{"formula": "Al2O3(0001) (α phase, bare surface)", "case": "etch step *Al + *OH + HF(g) → *Al-F + H2O(g) (HF turning OH into H2O; once the site has reacted with 1 HF), 1.37 nm² slab cell", "xc": "r2SCAN+rVV10", "remark": "not checked against measurements", "adsorption energy of the reactant in the initial state, negative when bound [eV]": -0.74, "reaction energy from the separated reactants to the separated products, at the best site found [eV]": -0.18}